DFT results

We ran r2SCAN on Mg2TcO4 (space group C2/c) and found that its volume is 10.7 Å3/atom. We ran r2SCAN+U on CaMn₂O₅ (space group Cmcm) and found that its maximum atomic magnetic moment μ_max is 2.61 Bohr magnetons, its magnetic polarization J is 0.83 T and its energy change from FM to the most stable non-FM ordering is 1 meV per magnetic atom. When Na2BeSiO4 (space group Pc) is calculated with r2SCAN, the E_form is -2.67 eV per atom. When Cd₄OF₆ (space group P4̄3m) is calculated with r2SCAN, the E_form is -2.12 eV per atom. We ran r2SCAN+U on CrRuO4 (space group P21/m) and found that its ρ is 5.45 g/cc, its E_compound − E_competing phases is 91 meV per atom and its N(E_F) is 0.24 per eV per atom. When RbRhSnBr6 (space group R3) is calculated with vdW-DF-cx, the total magnetic moment per atom is 0.00 μ_B/atom. We ran PBE on ReCo₃B₂ (space group P6/mmm) and found that its E_form is -0.04 eV per atom. When MnP2O6 (space group Ibam) is calculated with r2SCAN+rVV10, the calculated minimum vertical gap between the valence and conduction bands is 3.93 eV. We ran r2SCAN on Ti₂CH (space group Fd3̄m) and found that its bulk elastic modulus is 175 GPa. When bcc calcium is calculated with r2SCAN, the minimum plasma energy ħω_p over all directions is 4.79 eV, the largest principal value of the plasma frequency tensor is 4.79 eV, the r.m.s. velocity on the Fermi surface is 4.96 10⁵ m/s, the ρλ product is 11.2 10⁻¹⁶ Ω m², the ρλ figure of merit along the optimum axis is 11.2 10⁻¹⁶ Ω m² and the (ρλ)_max (worst axis) is 11.2 10⁻¹⁶ Ω m². When UOBr (space group P4/nmm) is calculated with r2SCAN+rVV10, the total magnetic moment per atom is 0.00 μ_B/atom. We ran r2SCAN+D4 on Cl₂·H₂O (space group P2₁) and found that its E_form is -0.68 eV per atom. We ran PBE on CaSeO3 (space group P213) and found that its E_form is -1.86 eV per atom. When Li₂SrCa₂ (space group I4/mmm) is calculated with r2SCAN, the volume is 37.4 Å3/atom. We ran r2SCAN on Ac₃Pt₄Ge₄ (space group Immm) and found that its volume is 22.7 Å3/atom. When CrVMoO₆ (space group Pmn2₁) is calculated with r2SCAN+U, the maximum atomic magnetic moment μ_max is 2.38 Bohr magnetons, the magnetic polarization J is 0.63 T and the energy change from FM to the most stable non-FM ordering is 9 meV per magnetic atom. When BaPdSi₃ (space group I4̄m2) is calculated with r2SCAN, the E_form is -0.39 eV per atom. We ran r2SCAN on ScMn₆Ge₆ (space group P6/mmm) and found that its ρ is 7.32 g/cc, its E_compound − E_competing phases is 0 meV per atom, its cohesive energy per atom is 3.88 eV per atom and its N(E_F) is 0.23 per eV per atom. We ran r2SCAN+U on Mg₂MnO₃ (space group P3̄m1) and found that its maximum atomic magnetic moment μ_max is 4.22 Bohr magnetons, its magnetic polarization J is 0.00 T and its energy change from FM to the most stable non-FM ordering is -72 meV per magnetic atom. When Cs₄SnF₆ (space group C2) is calculated with r2SCAN+rVV10, the total magnetic moment per atom is 0.00 μ_B/atom. When CeCoAs (space group F-43m) is calculated with PBE, the total magnetic moment per atom is 0.00 μ_B/atom. We ran r2SCAN+U on NaVO₂ (space group I4₁/amd) and found that its current spin polarization along the optimal direction is 0.0 %, its maximum altermagnetic splitting ΔE_max is 0.00 eV, its avg. altermagnetic splitting ΔE_avg is 0.000 eV and its E(lowest non-altermagnetic order) − E(lowest altermagnetic order) is -0.5 meV per magnetic atom. We ran r2SCAN on Ir₂BeZn (space group P4/mmm) and found that its shear modulus is 102 GPa and its modulus of elasticity in tension is 268 GPa. When YFe₂Si₂ (space group I4/mmm) is calculated with r2SCAN, the total magnetic moment per atom is 1.00 μ_B/atom.